{"compound": "OH-covered SiO2 (0001) surface (α-quartz model) with 9.7 silanediol-type hydroxyls per nm², counted as OH", "system": "etch step (*O)2Si(OH)2 + HF(g) + MeOH(g) → (*O)2SiF(OH) + CH3OH(g) + H2O(g) (HF replacing OH, with MeOH as the proton's relay), surface unit cell of 1.44 nm²", "method": "ωB97M-V//r2SCAN+rVV10 with a CCSD(T) cluster correction", "remark": "r2SCAN+rVV10 missed its lab check on barriers", "activation barrier (from the start of the path) [eV]": 0.69, "transition-state energy (relative to the separated reactants) [eV]": -0.26, "reverse barrier (from the adsorbed products) [eV]": 0.65, "overall barrier (largest rise from any state to a later one, desorption included) [eV]": 0.94}